DFT results

Within RPBE, a non-defective Hf-O bond near the HfO$_{2}$-on-Ge(001) interface (1.8 Å into the amorphous HfO2 from interface 1, the upper (001) face of Ge against HfO2, total charge 0, reaction: among the atoms of Hf-O + H2O, a step that breaks Ge-Ge, O-Hf, O-Hf, Hf-O and O-H and forms Ge-O, Hf-O, Hf-O and O-H) (remark: one path at one site in one model; a more direct path may be much lower; an end point may not be fully relaxed; r2SCAN's zero-point terms may not suit the hybrids; not checked against measurements) is found to have an energy of the transition state relative to the neutral site alone and H2O in the gas of 1.87 eV.